{"compound": "intermetallic CaYAgSn", "space_group": "F-43m", "method": "DFT-HSE06", "theoretical E_gap [eV]": 0.00}
{"compound": "Ca1 K1 O9 P3", "space_group": "Pnma", "method": "DFT-r2SCAN", "theoretical E_gap [eV]": 6.10}
{"compound": "intermetallic Ni5Pt7", "space_group": "C2", "method": "DFT-r2SCAN", "theoretical E_gap [eV]": 0.00}
{"compound": "La2Au3Al", "space_group": "Pmm2", "method": "DFT-r2SCAN", "theoretical E_gap [eV]": 0.00}
{"compound": "Ba2ZnV2O8 (barium zinc vanadium oxide)", "space_group": "P2_1/c", "method": "DFT-r2SCAN", "theoretical E_gap [eV]": 3.90}
{"compound": "ZnCrSnF6 (zinc chromium tin fluoride)", "space_group": "Cc", "method": "DFT-HSE06", "theoretical E_gap [eV]": 3.86}
{"compound": "Ag3Br5 (silver bromide)", "space_group": "P-1", "method": "DFT-HSE06", "theoretical E_gap [eV]": 1.52}
{"compound": "Rb6U2Mo4O21", "space_group": "P-1", "method": "DFT-r2SCAN", "theoretical E_gap [eV]": 2.59}
{"compound": "Sr3Co2O6", "space_group": "C2/c", "method": "DFT-HSE06", "theoretical E_gap [eV]": 2.76}
{"compound": "Sm2TmIn3Te6", "space_group": "C2/m", "method": "DFT-HSE06", "remark": "4f levels left out", "theoretical E_gap [eV]": 0.15}
{"compound": "Sr2NdBiO6 (strontium neodymium bismuth oxide)", "space_group": "P2_1/c", "method": "DFT-HSE06", "remark": "4f levels left out", "theoretical E_gap [eV]": 3.59}
{"compound": "MoO3 (molybdenum oxide)", "space_group": "Cmcm", "method": "GW (G₀W₀@r2SCAN)", "theoretical E_gap [eV]": 3.05, "measured": "MoO3 (α, orthorhombic): band gap = 3.0 eV (bulk, approximate value)"}